When MgZr2Sn (space group P4/mmm) is calculated with DFT (PBEsol), the volume is 21 Å³ per atom.